Calculated properties

crystal  system  theory  remark  ⁶⁷Zn quadrupole coupling constant (C_Q) [MHz]  ηQ
amorphous InGaZnO4  Zn atom (bonded to 4 O; 3.66 Å from the defect) at an O vacancy (charge +2; the missing O was bonded to 2 Ga and 1 Zn; nearest metals Ga at 2.1 Å, Zn at 2.2 Å, Ga at 2.6 Å, Zn at 3.0 Å and In at 3.2 Å)  r2SCAN meta-GGA  such values missed their lab check; a learned potential made the glass  -19.7  0.82